Crystal; Symmetry; Case; Functional; Remark; Result
Zr3Cu4Si4; C2/m; -; WC; -; N(E) within ~0.4 eV of E_F 0.423 states/eV per atom
Ba4TeI4; C2/m; -; DFT (PBEsol); without LO-TO splitting; highest phonon wavenumber at q = 0 (without LO–TO splitting) 129 cm⁻¹
ZrNi2Si2; I4/mmm; Ir substituting for Si, 1 in 10; DFT (PBEsol); -; ΔE_sub 2.07 eV
Ag5Al3; -; thin film exposing the (100) face, thickness ≈ 9 Å, indexed as {103} in the underlying tetragonal cell, Au substituted for the outermost Ag; HSE06 hybrid DFT; -; calculated E_gap 0.00 eV
SrBe2P2; I4/mmm; -; HSE06 hybrid DFT; -; electron band mass 0.28 m_e
ferroelectric lithium metatantalate; -; S_O, substitution level 1/24; DFT (PBEsol); doubtful: the cell isn't fully relaxed; ΔE_sub 4.34 eV
plutonium(III) oxyfluoride; P4/nmm; (100) surface, 3.9 Å thin film; r2SCAN meta-GGA; -; E_vac − E_CBM 2.29 eV
MgTl2SiTe3Se; Cm; -; DFT (PBEsol); -; volume per atom 29.2 Å3/atom
MgAu2Bi; P4/mmm; (110) surface, 4.8 Å thin film; r2SCAN+D4; -; work function Φ 3.86 eV
NaBH3; P-1; -; DFT (PBEsol); -; calculated min. direct gap 4.750 eV
ZrPtAl; P-62m; -; r2SCAN meta-GGA; -; formation energy from the elements -1.14 eV atom⁻¹
InAl2Sb3; Imm2; (010) surface, 6.7 Å thin film; DFT (PBEsol); -; surface energy σ 0.63 J m-2
PtPd2Ge4; R-3m; -; PET-MAD-S 1.6 (machine-learned potential); -; lowest q = 0 optical phonon frequency ν_opt (minus sign if imaginary) 42.48 cm⁻¹
YInV2O8; I-4m2; (100) surface, 10.5 Å film; r2SCAN meta-GGA; -; ionisation energy 7.66 eV
Sc4MoAl3; I4/mmm; v_Al^{×} (8-fold site), 32-atom supercell, referenced to the pure elements; HSE06 hybrid DFT; doubtful: it includes the strain energy of another functional's geometry; E_f 2.54 eV
Ni6Cu3Sn2Sb; P-3m1; -; DFT (PBEsol); -; bulk modulus K 173 GPa